Compound	Symmetry	Case	Functional	Remark	Result
polar orthorhombic (Pca21) Hf0.5Zr0.5O2 with Ce on 12.5% of the cation sites	-	(001) film at +2% biaxial strain, one quasi-random Hf14Zr14Ce4O64 cell, single domain, axis 1 the long one and 3 along the polarization as counted from fluorite	r²SCAN+rVV10	-	clamped-ion piezoelectric coefficient e33 0.59 C/m²; e33^int -2.93 C/m²; elastic constant C33 without internal-strain relaxation 403 GPa
a single Ir adatom on Ru(0001) under 1.5% of biaxial compression	-	-	RPBE	not checked against measurements	ΔE_hop, easy direction 0.433 eV
clean W(110) surface	-	reaction AlCl3 → AlCl2* + Cl* at a full inhibitor layer of (dimethylamino)trimethylsilane (bound by SiMe3(NMe2) → SiC5H14N* + ½ H2; 2.0 per nm²), less one molecule per cell,, surface cell area 1.48 nm²	r²SCAN+rVV10	not checked against measurements	transition-state level, with the zero of energy at the separated reactants -3.01 eV; Ea from the adsorbed state 0.11 eV; energy change of reaction from isolated reactants to adsorbed products -3.07 eV
gas-phase dissociative ionization e⁻ + Nb(NtBu)(OH)3 → Nb(OH)3⁺ + NtBu + 2 e⁻	-	-	r²SCAN-D4//ωB97X-D3(BJ)	not checked against measurements	thermochemical threshold Eth(0 K) 11.86 eV
CHCCHC* → CCHC* + CH* on Ni(111)	-	-	rev-vdW-DF2	-	TS bond distance of the cleaving C–C bond 1.93 Å; transition-state imaginary-mode wavenumber with immobile slab atoms, sign dropped 459 1/cm; net QTAIM charge on the adsorbate in the transition state -1.08 e; ZPE correction to the forward barrier -0.06 eV
wurtzite ZnO containing 50 at.% magnesium relative to total cations	-	(0001) thin film under +3% biaxial strain, one quasirandom Zn24Mg24O48 supercell	r²SCAN+rVV10	-	ρ 4.265 g/cm3; effective polar phonon frequency normal to the c axis 449 1/cm; effective frequency of polar phonons polarised along c 358 1/cm
Ga2O3 (amorphous)	-	Ga atom (bonded to 4 O; 3.26 Å from the defect) at interstitial H (charge +1; as a hydroxyl; nearest metals Ga at 2.4 Å, Ga at 2.5 Å, Ga at 2.8 Å, Ga at 3.3 Å and Ga at 3.3 Å)	HSE06 on r²SCAN geometries	such values missed their lab check; a learned potential made the glass; includes a lasting rearrangement of the glass	⁷¹Ga C_Q -20.5 MHz
wurtzite ZnO	P63mc	Mg on Zn's site next to a vacancy of Zn, charge +1, spin 3/2, about Cs symmetry, nucleus: Mg with 4 O at 1.92 to 1.98 Å, part of the defect, 4.74 Å from the atom with the most spin	r²SCAN on HSE06 geometries	the isotropic part lacks core polarization	²⁵Mg Fermi contact term a_iso 0.49 MHz; magnesium-25 anisotropic HFCC b defined by A∥ = a_iso + 2b -0.04 MHz
amorphous InGaZnO4 with a low mass density of 5.24 g cm⁻³	-	Zn atom (with a share of the trapped electrons; neighbours O at 1.90, 1.93, 1.97 and 2.24 Å; nearest metal Ga at 3.19 Å; 2.46 Å from the defect) at an O vacancy (charge 0; the missing O was bonded to 2 In and 2 Zn; nearest metals In at 1.8 Å, In at 2.2 Å, Zn at 2.5 Å and Zn at 2.6 Å)	LAK ΔSCF on r²SCAN geometries	not checked against measurements; a learned potential made the glass	ΔEB(Zn 2p) with respect to the pristine-film Zn average 0.34 eV
(0001) face of beta-Si3N4 carrying 6.0 NH2 sites and 6.0 NH sites per nm²	-	band of the N-H stretch of NH bonded to two Si (one mode per cell) at the reacting site after the step N-H* + MoCl5 → N-MoCl4* + HCl, 1.5 nm² surface cell	rev-vdW-DF2	the product may have lower forms	mean length of the bonds involved in the stretch 1.026 Å
asymmetric 51.7° grain boundary (6 -8 5)/(2 0 -1) (Σ25) in fluorite CoSi2	-	-	r²SCAN	may depend on the cell's size	excess volume per area, ΔV/A 0.16 Å; minimum Si–Si separation 2.30 Å; minimum Si-Co distance 2.16 Å; minimum Co–Co separation 2.49 Å
low-k organosilicate glass (SiCOH) with a 1:3 CH3:Si ratio (Si30C10O55H30 supercell)	-	one H2O molecule, at the bottleneck of one simulation cell, within a ring of 13 Si and 13 O, centered 1.35 Å from the nearest atom of the unperturbed glass, shortest contact H···O 1.80 Å	PBE0-D3(BJ) on r²SCAN+rVV10 geometries	not checked against measurements; the glass is a bond-switching model; one of the path's saddles is unconfirmed, so the barrier may be too low; a lower path may be missing	ETS − E_gas for permeation (TS: highest point of the easiest path through the glass, gas: free-gas reference state) 0.06 eV; energy barrier for diffusion along the easiest path through the glass (highest point minus lowest-energy site) 0.47 eV
magnesium monoxide	Fm-3m, No. 225	tin–vacancy complex (Sn_Mg–V_Mg), at the energy minimum of the migration path	HSE06	not checked against measurements	minimum principal component of the elastic dipole tensor for q = 0 (positive = expansive) 5.7 eV; median of the three elastic dipole tensor eigenvalues for the defect with charge 0 (positive when the crystal tends to expand) 6.1 eV; largest eigenvalue of the defect force-dipole tensor at charge 0 (positive when the defect expands the lattice) 7.8 eV
clean Cu(111) surface	-	HfCl4 adsorbed on a full inhibitor layer of CF3COOH (bound by CF3COOH → C2O2F3* + ½ H2; 6.1 per nm²), less one molecule per cell,, surface cell area 1.48 nm²	rev-vdW-DF2//r²SCAN+rVV10	not checked against measurements; it binds more strongly between the inhibitors	molecular adsorption energy, E(surface + molecule) − E(surface) − E(molecule) -0.48 eV
EtOH adsorbed on hydroxylated monoclinic HfO2(-111), with 2.3 terminal OH and 2.3 bridging OH per nm²	-	non-dissociative adsorption, θ = 0.76 nm⁻²	rev-vdW-DF2//r²SCAN+rVV10	not checked against measurements	adsorption energy, negative when adsorption is favourable -1.31 eV
the aqueous cleavage of the Si-O bond of SiF3-OSi(OH)3 (a cluster model of SiO2) by water (helped by HF)	-	3 further explicit waters, etchant at 1 mol/L, associative path	ωB97M-V/SMD//B3LYP-D4	this method missed its lab check	activation free energy at 25 °C (largest rise from the reactants or any earlier minimum, on or off the pathway) 53.6 kJ/mol; decadic logarithm of the Eyring–Polanyi rate per bond in s⁻¹ at 25 °C with etchant at 1 mol dm⁻³ 3.4; log_10 of the second-order transition-state theory rate constant per bond in M⁻¹ s⁻¹ (25 °C, dilute limit) 6.4
α-quartz silicon(IV) oxide	P3221, No. 154	iridium interstitial (Ir_i), total spin moment of 2 μB in the +1 charge state and 1 μB in the 0 charge state, with a metastable structure in the +1 charge state	r²SCAN	such values missed their lab check	PL band width W(0 K) for electron capture by the +1 state 0.50 eV; PL FWHM (0 K, hole capture, initial charge 0) 0.52 eV
reaction Rh(acac)(CO)2* → Rh(CO)2* + acac* on Al/Rh-terminated RhAl(110)	-	acac: acetylacetonate	harmonic transition-state theory on optB88-vdW//rev-vdW-DF2	the same calculation in rev-vdW-DF2 missed its lab check on barriers; the barrier may be too low, as DFT didn't follow the whole path	log10 k_fwd (s⁻¹) at 200 °C 11.4; log10 k_fwd (s⁻¹) at 300 °C 11.9; log10 k_fwd (s⁻¹) at 400 °C 12.3; log10(k_rev/s⁻¹) at 300 °C, per site at unit coverages 4.8; log₁₀ of the surface reaction probability per collision from the gas phase at 300 °C 0.0
titanium disilicide	Fddd, No. 70	C54 phase, b < a < c, uniaxial tension along [100], all other stress components relaxed	r²SCAN	-	tensile Cauchy stress σ at a strain of 11.2% 20.8 GPa; tensile Cauchy stress σ at a strain of 11.6% 20.7 GPa; tensile Cauchy stress σ at a strain of 11.9% 20.5 GPa; tensile Cauchy stress σ at a strain of 12.2% 20.2 GPa; tensile Cauchy stress σ at a strain of 12.5% 18.2 GPa
Si0.5Ge0.5(100)-(2×1) slab with every dimer atom bonded to a single F	-	etch step F(g) → F (on the site's own Si), with the surface's Ge-Si (the named bond) parted (the first reaction of F• near the Si-Ge back bond of (*Ge)2SiF2; once the site has reacted with 1 F2), one Si at the site coordinated before the step to F at 1.58 and 1.59 Å and Ge at 2.37 and 2.37 Å, 1.22 nm² simulation cell	r²SCAN+rVV10	not checked against measurements; a structure isn't fully relaxed; its electronic state is in doubt; one random arrangement of the alloy	reaction energy referenced to the separated reactants -4.18 eV
Cl + Mn system (two neutral atoms in free space)	-	lowest-energy spin-unrestricted solution found	scalar-relativistic Hartree-Fock	unlike r2SCAN's	number of spin-up minus spin-down electrons with the atoms 1.5 Å apart 6; number of spin-up minus spin-down electrons with the atoms 1.6 Å apart 6
gaseous MnI3	-	-	PBE0-D3(BJ)	-	shortest Mn-I bond length (center to ligand) 2.523 Å; d_max(Mn-I), center to ligand 2.623 Å; intrinsic atomic orbital (IAO) charge of the central Mn atom 1.13 e; QTAIM charge on the central Mn 1.14 e
Hf-doped BaTiO3 perovskite (1 Hf replacing Ti per 8 f.u.)	-	fully relaxed, space group R3m	PBEsol	not checked against measurements	computed electronic band gap 2.5 eV
gaseous NiFCl	-	name: chlorofluoronickel	r²SCAN-D4//ωB97X-D3(BJ)	not checked against measurements; a ground state's spin is unsure	first adiabatic ionization energy 11.24 eV
thermal ALD of PtSi on Si-terminated PtSi(011) (axes b < a < c) from Pt(MeCp)(CH3)3, then SiH2Cl2	-	doses: 10 Pa for 2 s then 100 Pa for 10 s, with 5 s purges	a mean-field microkinetic model on r²SCAN+rVV10//rev-vdW-DF2 (worse than guessing on published processes)	this model missed its lab check; growth from the precursor alone may be false; the model has no sink for the precursor's carbon, so any that stays limits growth; some by-products' volatility is assumed; saturation is unsure, as dense layers rebuild the surface; no growth of PtSi, with solid C favoured; that may be false, as this functional puts deposition too far uphill	net Pt loading per cycle at T = 300 °C 0.00 atoms/nm²; net Si loading per cycle at T = 300 °C 0.00 atoms/nm²
a free-standing (110) film of 8 cation layers cut from polar orthorhombic (Pca21) ZrO2	-	polar axis c, with 2 × (O replaced by 2 F) on each face per 37 Å² cell	one-shot HSE06 on r²SCAN+rVV10 orbitals and geometries	not checked against measurements; the k-mesh can miss a band edge	mean IE of the two faces 10.31 eV; electron affinity E_vac − EC (avg. of both sides) 4.52 eV; computed electronic band gap (counting any surface states) 5.8 eV
aqueous cleavage of the Sn-O bond of Sn(OH)3-OGa(OH)2(H2O) (a cluster model of an oxide of In, Ga, Zn or Sn, such as IGZO or ITO) by HF	-	pathway with the entering group first bound to the metal, at 1 M etchant with 3 more explicit waters	ωB97M-V/SMD//B3LYP-D4	this method missed its lab check; the metal has fewer neighbors than in many solids, so may react far more easily than its film; the metal may hold too few waters; ωB97M-V's barriers on metals are below measured ones; forms with a further bridge, which can be much lower, were left out	gas-phase electronic contribution to the activation free energy at 25 °C 40.3 kJ/mol; continuum solvation component of the Gibbs free energy barrier at 25 °C 7.7 kJ/mol; vibrational zero-point term in the activation Gibbs energy at T = 25 °C 2.1 kJ/mol; finite-temperature enthalpy correction to the Gibbs free energy barrier (without ZPVE) at 25 °C -3.0 kJ/mol; entropic barrier −TΔS‡ at 25 °C 5.8 kJ/mol
ion-pair process e⁻ + Mo(CO)(NH3) → [Mo(CO)]⁻ + [NH3]⁺ + e⁻ (gas phase)	-	-	PBE0-D3(BJ)//ωB97X-D3(BJ)	not checked against measurements; a ground state's spin is unsure	thermochemical threshold Eth(0 K) 10.44 eV
the gas-phase reaction InH3 + H2S → InH2(SH) + H2	-	-	ωB97M(2)//PBE0-D3(BJ)	not checked against measurements; the barrier from the reactants' complex may be much higher	enthalpy of activation at 298 K (one step, relative to separated reactants) 37.7 kJ/mol
reaction Ti(N(CH3)2)2* + H* → Ti(N(CH3)2)* + HN(CH3)2* on Si/Ti-terminated Ti5Si3(0001)	-	-	harmonic transition-state theory on RPBE//rev-vdW-DF2	its magnetic state may differ from rev-vdW-DF2's; the program warned about an electronic state; the saddle is only one stage's, and another may be higher; DFT didn't follow the whole path	log10 of the forward rate constant in s⁻¹ at 200 °C, per site at unit coverages -6.9; log10 of the forward rate constant in s⁻¹ at 300 °C, per site at unit coverages -3.3; log10 of the forward rate constant in s⁻¹ at 400 °C, per site at unit coverages -0.7
hafnium disilicide	Cmcm, No. 63	Hf lattice sites left vacant at random, 5.9 defects per 100 lattice sites, i.e. 18% of the Hf sublattice	r²SCAN on PBEsol geometries	-	approx. Hf share of PDOS(EF) 58 %; approx. Si share of PDOS(EF) 42 %
gas-phase dissociative electron attachment e⁻ + MoMe3 → MoMe2⁻ + CH3	-	-	r²SCAN-D4//ωB97X-D3(BJ)	not checked against measurements; a ground state's spin is unsure	thermochemical threshold Eth(0 K) 2.02 eV